Task: estimate the rev-vdW-DF2+U result for trigonal ScInCu2O4 (space group P-3m1).
Answer: electron band mass 0.45 m_0

Q: What does PET-OMAD-S (machine-learned potential) give for hexagonal WSSe (space group P-6m2) (remark: doubtful: it includes the strain energy of another functional's geometry)?
A: The energy relative to the P3m1 ordering is 1.530 meV/atom.